Computed values

W(110) (clean surface), reaction [C2H3O2]* + Ru(EtCp)2 → EtCp* + [C2H3O2]Ru(EtCp)* (Ru(EtCp)2 = bis(ethylcyclopentadienyl)ruthenium) at a full inhibitor layer of acetic acid (bound by AcOH → C2H3O2* + ½ H2; 7.4 per nm²), less one molecule per cell,, 1.48 nm² cell, gas at 10 Pa / transition-state theory on rev-vdW-DF2//r2SCAN+rVV10 (remark: not checked against measurements; from a constrained structure, not a true saddle; the final products' energy is unknown; with estimated vibrations) / log10 of the net rate per site in s⁻¹, ignoring competing reactions (150 °C): -78.1 / log10 of the net rate per site in s⁻¹, ignoring competing reactions (250 °C): -63.6 / log10 of the net rate per site in s⁻¹, ignoring competing reactions (350 °C): -53.6
organosilicate glass (SiCOH) in porous form (methyl:Si = 2:3, cell formula Si27C18O45H54), reaction Si-CH3 + HCl → Si-Cl + CH4 of one molecule with one Si-CH3 bond, at one 1.83 Å bond picked as typical, with the attacked Si bonded to 3 O and 1 C, and the leaving C to 3 H and 1 Si at angles of 110°, 110° and 112° to the bond / r2SCAN+rVV10 (remark: not checked against measurements; the glass is a bond-switching model) / energy of the molecule beside the bond before it reacts (relative to the free gas and the empty glass): -0.37 eV